Simulation summary

Within DFT-r2SCAN, Gd2CuO4 (I4/mmm) (+3% biaxial strain in the (001) plane) is found to have a largest spin moment on one atom of 6.751 μB, an energy relative to the unstrained cell of 27.93 meV/atom and a mean in-plane stress, positive in tension of 11.57 GPa.
Mg₂CrAg₅C₂ (P4/mbm, #127) was studied in DFT-PBE, where its largest spin moment on one atom equals 3.580 μB.
Within DFT-PBE, Fe₆GaBi (P6̄m2, #187) is found to have a largest spin moment on one atom of 2.457 μB.
Within DFT-r2SCAN, V₂AgF₈ (P2₁/c, #14) is found to have a largest spin moment on one atom of 1.560 μB.
Within r2SCAN+rVV10, maricite NaMnPO₄ (Pnma, #62) (biaxially strained by -0.5% in the (100) plane) (remark: not the ground state) is found to have a largest spin moment on one atom of 4.189 μB.
RbV3P5O19 (P1) was studied in DFT-r2SCAN, where its largest spin moment on one atom equals 1.030 μB.
Within r2SCAN+rVV10, MgNiO₂ (C2/m, #12) is found to have a largest spin moment on one atom of 1.669 μB.
Rb2KFeF6 (Fm-3m) was studied in revPBE, where its largest spin moment on one atom equals 4.152 μB.